{"formula": "gaseous AlMe3(NHMe2)⁺", "case": "doublet, cation of: (dimethylamine)trimethylaluminium", "xc": "ωB97X-D3(BJ)", "zero point energy (ZPE) [eV]": 5.496}
{"formula": "gaseous Sn(OAc)2⁺", "case": "doublet, cation of: bis(acetato)tin", "xc": "ωB97X-D3(BJ)", "zero point energy (ZPE) [eV]": 2.811}